First-principles data

At the MS0 level, Ti₃Nb₃C₂ in Pmm2 shows an electronic DOS in a window of about ±0.4 eV centered on the Fermi energy of 0.680 states/eV per atom.